DFT results

Calculations on KGeAs [P3m1] with r²SCAN+rVV10 yield a 1/ε_∞ − 1/ε_0 entering the cooling rate of 0.0233.
With r2SCAN, we obtain for Li₂ZnSe₂ [R3m] a 1/ε_∞ − 1/ε_0 entering the cooling rate of 0.0805.
Calculations on Zn₂GaSbSe₂ [P3m1] with r²SCAN+rVV10 yield a 1/ε_∞ − 1/ε_0 entering the cooling rate of 0.0291.